Q: What does harmonic transition-state theory on r2SCAN+rVV10//rev-vdW-DF2 give for the reaction Rh(cod)(Cp)* → Rh(Cp)* + cod* on Rh(111) precovered with 5.1 H per nm² (1.57 nm² cell, cod: 1,5-cyclooctadiene) (remark: the same calculation in rev-vdW-DF2 missed its lab check on clean surfaces' barriers; any barrier to entering the layer is left out; DFT didn't follow the whole path; the slab's lower magnetic state isn't used; may be too fast, as any rise to the separated fragments isn't counted)?
A: The log10 of the reaction probability per collision from the gas (300 °C, if the layer doesn't block it) is -1.5.